DFT results

monoclinic HfO₂ (space group P2₁/c), zirconium-for-hafnium substitution paired with a strontium-for-hafnium substitution, charge -1, spin 1/2, about C1 symmetry, nucleus: Hf with 7 O at 2.02 to 2.42 Å, 2.03 Å from the atom with the most spin; r2SCAN on HSE06 geometries; ∫(ρ↑ − ρ↓) dV over the atom's Voronoi cell: -0.014 electrons
zinc-blende SiC, carbon-site vacancy paired with a phosphorus-for-silicon substitution, 3C polytype, charge 0, spin 1/2, about Cs symmetry, nucleus: P with 3 C at 1.86 Å, part of the defect, 3.19 Å from the atom with the most spin; r2SCAN on HSE06 geometries; ∫(ρ↑ − ρ↓) dV over the atom's Voronoi cell: 0.013 electrons